First-principles data

LC-ωPBE predicts that a Si dangling bond backed by two O and one Si near the SiO2/Si(110) interface (1.4 Å into the amorphous SiO2 from interface 1, total charge 0, reaction: among the atoms of Si• + H2S, a step that breaks S-H and forms Si-H) (remark: one path at one site in one model; a more direct path may be much lower; the products have a lower arrangement; not checked against measurements) has a reverse barrier of 0.57 eV. r2SCAN+rVV10 predicts that the reaction O-SiH(NMe2)2* + H2O → O-SiH(NMe2)(OH)* + HNMe2 (co-reactant's ligand exchange; following O-H* + SiH(NMe2)3 → O-SiH(NMe2)2* + HNMe2; the grafted Si is bonded to one O of the surface) on hydroxylated monoclinic-phase HfO2(-111) at 2.3 terminal plus 2.3 bridging OH per nm² (simulation cell of area 1.31 nm²) (remark: this method missed its lab check on barriers; a higher saddle may lie on the way; the barrier may be largely the molecule's release from another site; the by-product is still bonded) has a reverse activation energy relative to the adsorbed products of 0.60 eV. HSE06 gives a regular O atom near the interface of Al2O3 on As-terminated In0.5Ga0.5As(001) (1.5 Å into the amorphous Al2O3 from interface 1, the upper As-terminated (001) face of In0.5Ga0.5As against Al2O3, total charge +1, reaction: H in a bond of the channel → H on the interface's O) (remark: one path at one site in one model; an end point may not be fully relaxed; more than one step, with one saddle converged; not checked against measurements) a reverse barrier of 0.97 eV. HSE06 gives an O vacancy near the interface of GeO2 on Ge(001) (1.9 Å into the amorphous GeO2 from interface 1, total charge 0, reaction: Ge-Ge + H2O → Ge-OH + H-Ge) (remark: one path at one site in one model; may include a change elsewhere in the stack; more than one step, with one saddle converged; the products have a lower arrangement; not checked against measurements) a reverse barrier of 1.03 eV. r2SCAN+rVV10 gives the reaction BCl3 → BCl2* + Cl* (dissociative adsorption) on clean α-Al2O3(0001) surface (surface supercell of 1.37 nm²) (remark: this method missed its lab check on barriers; the product has a lower form) a reverse barrier of 0.15 eV. RPBE//r2SCAN+rVV10 gives the etch step COF2(g) → COF (on 1 Ge) + F (on 1 Ge) (COF2 breaking its C-F bond) on p(2×2) buckled-dimer reconstruction of clean Ge(100) (in-plane cell area of 1.28 nm²) (remark: not checked against measurements; the path starts from an adduct; the saddle covers only a later part of the step; the saddle covers only part of the step) a reverse barrier of 1.85 eV. RPBE//r2SCAN+rVV10 gives the etch step (*Si)(*SiH)2Si• + XeF2(g) → (*Si)(*SiH)2SiF + XeF(g) (the dangling bond taking F from XeF2) on H-terminated Si(110) (one H per surface Si atom) (in-plane cell area of 1.25 nm²) (remark: r2SCAN+rVV10 missed its lab check on barriers; a barrierless path may exist; other bonds change too; semilocal DFT tends to lower or remove radicals' barriers) a reverse activation energy relative to the adsorbed products of 5.65 eV and an effective activation energy E_a,eff (largest rise from any state to any subsequent state, desorption included) of 2.47 eV. r2SCAN+rVV10 gives the reaction O-H* + SiH3(NiPr2) → O-SiH3* + HNiPr2 (first ligand exchange) on hydroxylated rutile SnO2(110) with 4.7 terminal OH and 4.7 bridging OH per nm² (surface supercell of 1.29 nm²) (remark: this method missed its lab check on barriers; a higher saddle may lie on the way; a lower path may exist; other bonds change too; sensitive to the slab's thickness; the by-product is still bonded) a reverse activation energy from the adsorbed products of 0.18 eV. r2SCAN+rVV10 gives the etch step (*O)SiF3 + HF(g) + HF(g) → *OH + HF(g) + SiF4(g) (HF breaking the last Si-O back bond, with a second HF as the proton's relay; once the site has reacted with 2 HF) on hydroxylated (101) surface of α-cristobalite SiO2 with 4.9 single silanol groups nm⁻² (cell area 1.63 nm²) (remark: this method missed its lab check on barriers; a higher saddle may lie on the way; the saddle covers only a later part of the step; the saddle covers only part of the step) a reverse activation energy from the adsorbed products of 0.94 eV.